{"formula": "Ti on In's site near the interface of amorphous HfO2 on amorphous In2O3", "case": "3.0 Å into the amorphous In2O3 from interface 1", "xc": "TASK", "remark": "one site in one model; a metastable level in HSE06; the glass itself may hold the carrier; involves a charge at which the stack's own anions bond to each other", "Et − Ev (+3/+2), a-In₂O₃ [eV]": 0.84}